monoclinic ZrO2(-111) surface, hydroxylated to 2.3 terminal OH nm⁻² and 2.3 bridging OH nm⁻², with 2.3 H2O nm⁻², reaction O-H* + Zr(NMe2)4 → O-Zr(NMe2)3* + HNMe2 (first ligand exchange), lateral cell area of 1.33 nm² by RPBE//r2SCAN+rVV10 (remark: r2SCAN+rVV10 missed its lab check on barriers; a barrierless path may exist; a lower path may exist; includes a rearrangement after desorption; other bonds change too) → overall energy barrier including desorption (largest rise from any state to a later one) 1.33 eV
outward diffusion of H at the stepped Rh(211) surface, 1.4 H atoms/nm², from its most stable site up to 2.15 Å deep to that on the surface by r2SCAN+rVV10 on rescaled rev-vdW-DF2 geometries (remark: the same calculation in rev-vdW-DF2 missed its lab check; the slab may have a lower magnetic state) → overall energy barrier without zero-point correction 0.07 eV
α-cristobalite SiO2(101) with 4.9 single Si-OH groups per nm², reaction O-H* + Cr(acac)3 → O-Cr(acac)2* + Hacac (first ligand exchange), lateral cell area of 1.63 nm² by rev-vdW-DF2//r2SCAN+rVV10 (remark: r2SCAN+rVV10 missed its lab check on barriers; the path ends above the lowest product, and the step's own rise may be far lower; the saddle may be that of another motion) → overall energy barrier including desorption (largest rise from any state to a later one) 1.43 eV
hydroxylated α-Al2O3(0001), with 15.3 bridging OH per nm², etch step *Al + *OH + HF(g) + HF(g) → *Al-F + HF(g) + H2O(g) (HF turning OH into H2O, with a second HF as the proton's relay), 1.37 nm² cell by RPBE//r2SCAN+rVV10 (remark: not checked against measurements; a barrierless path may exist; a better way to the gas may need less; a higher saddle may lie on the way; a lower path may exist; a surface atom is also pulled from its site; the saddle covers only a later part of the step) → overall barrier including desorption (largest rise from any state to a later one) 1.86 eV